DFT results

Q: What does HSE06 on r2SCAN+rVV10 geometries give for antipolar o-HfO₂ (Pbca) with Ti substituted at 12.5% of the cation sites (epitaxially strained to the (111) plane of the polar phase at 0% biaxial strain, in its own lowest-energy orientation, single Hf₂₈Ti₄O₆₄ SQS) (remark: not checked against measurements)?
A: The energy relative to the polar Pca21 film is -6.4 meV per formula unit.

Q: What does r2SCAN+rVV10 give for antipolar o-HfO₂ (Pbca) with Ce substituted at 12.5% of the cation sites (epitaxially strained to the (001) plane of the polar phase at 0% biaxial strain, in its own lowest-energy orientation, single Hf₂₈Ce₄O₆₄ SQS) (remark: not checked against measurements)?
A: The energy relative to the polar Pca21 film is -7.9 meV per formula unit.